First-principles data

Compound	Method	Result
O₂ on the W(110) surface strained by -3% with 3/4 monolayer of preadsorbed oxygen	PET-MAD (a learned potential)	activation barrier for dissociation of O₂ 0.00 eV; dissociative adsorption energy of O₂ -8.56 eV
O₂ on Pt(111) precovered with 1/2 ML O	PET-MAD (a learned potential)	activation barrier for dissociation of O₂ 0.00 eV; dissociative adsorption energy of O₂ -1.42 eV
O2 on a monolayer of Pd on Ru(0001), bare	HSE06 (our DFT code)	activation barrier for dissociation of O₂ 1.3 eV; dissociative adsorption energy of O₂ -0.616 eV; work function before O₂ adsorption 4.87 eV
O₂ on a Cr(110)-supported Zn monolayer at -4.5% strain with no preadsorbed species	PET-MAD (a learned potential)	activation barrier for dissociation of O₂ 0.00 eV; dissociative adsorption energy of O₂ -5.71 eV
O₂ on the titanium (0001) surface at an oxygen coverage of 3/8 monolayer (oxygen placed away from the pair)	r²SCAN (our DFT code)	activation barrier for dissociation of O₂ 0.00 eV; dissociative adsorption energy of O₂ -11.8 eV; work function before O₂ adsorption 4.34 eV
O₂ on a Re monolayer on Os(0001) under -4% strain with 3/4 ML of preadsorbed O	PET-MAD (a learned potential)	activation barrier for dissociation of O₂ 0.00 eV; dissociative adsorption energy of O₂ -6.82 eV
O₂ on an Au monolayer on Nb(110) under +8% strain with 1/4 ML of preadsorbed O	PET-MAD (a learned potential)	activation barrier for dissociation of O₂ 0.00 eV; dissociative adsorption energy of O₂ -8.66 eV
O2 on Ni(111), with oxygen at 1/2 ML	PET-MAD (a learned potential)	activation barrier for dissociation of O₂ 0.00 eV; dissociative adsorption energy of O₂ -2.67 eV
O₂ on 1 ML Pd/Pt(111) with 3/8 ML coadsorbed oxygen (distant from the pair)	BEEF-vdW (VASP)	activation barrier for dissociation of O₂ 0.58 eV; dissociative adsorption energy of O₂ -0.30 eV; work function before O₂ adsorption 6.34 eV
O2 on a monolayer of Au on Hf(0001), with oxygen at 1/4 ML	PET-MAD (a learned potential)	activation barrier for dissociation of O₂ 0.00 eV; dissociative adsorption energy of O₂ -4.94 eV
O₂ on an Ir(111)-supported Os monolayer precovered with 3/4 ML of oxygen	r²SCAN (VASP)	activation barrier for dissociation of O₂ 0.40 eV; dissociative adsorption energy of O₂ -2.70 eV; work function before O₂ adsorption 5.93 eV